compound  system  theory  remark  net magnetic moment (spin only) in charge state 0 [Bohr magnetons]  Nb–O bond length, the shortest bond of the Nb atom, in charge state 0 [Å]  q_IAO(Nb), charge state 0 [e]  Hirshfeld spin moment of the Nb atom carrying the most spin, charge state 0 [Bohr magnetons]
Nb_Hf near the a-HfO₂/a-SiO₂ interface  at a depth of 0.2 Å in amorphous HfO₂ from interface 2, 7-fold coordinated by O  HSE06  one site in one model  1  1.996  1.66  0.80